a-InGaZnO4 at a low density of 5.53 g/cm³, O atom (bonded to 3 In; 2.77 Å from the defect) at an O vacancy holding two H (charge +2; as one H on metal and a hydroxyl; the missing O was bonded to 1 In, 1 Ga and 1 Zn; nearest metals Zn at 1.9 Å, In at 2.1 Å, Ga at 2.7 Å, Zn at 3.4 Å and Zn at 3.4 Å); r2SCAN (remark: not checked against measurements; a learned potential made the glass; without the cell's charged background, about 0.2 eV higher per unit of positive charge; with the core hole its sign may differ); initial-state O 1s core-level shift (CLS) from the mean O binding energy in the defect-free film: 0.08 eV; change in the atom's initial-state O 1s binding energy on introducing the defect: 0.16 eV